D022 NbPd₃ was studied in PBEsol, where its density of states within about 0.2 eV of the Fermi energy equals 0.466 states/eV per atom, its average vF equals 4.596 10⁵ m/s, its isotropically averaged Drude plasma energy equals 4.484 eV, its unscreened plasma energy in the basal plane equals 4.831 eV, its Drude plasma frequency for light polarized along c equals 3.692 eV and its ρ0λ averaged over transport directions equals 13.10 10⁻¹⁶ Ω m².
Within rev-vdW-DF2, Sc2Ge2Te5 in P-3m1 is found to have a cell volume per atom of 28.5 A^3/atom.